Computed values

Q: What does r²SCAN give for an O atom (bonded to 2 In and 1 Ga; 3.65 Å from the defect) at interstitial H (charge +1; as a hydroxyl; nearest metals Ga at 2.5 Å, In at 2.6 Å, In at 2.8 Å, Zn at 2.8 Å and Ga at 2.8 Å) in InGaZnO4 in the amorphous state (remark: such values missed their lab check; a learned potential made the glass)?
A: The ¹⁷O C_Q is 5.05 MHz and the EFG asymmetry parameter η is 0.30.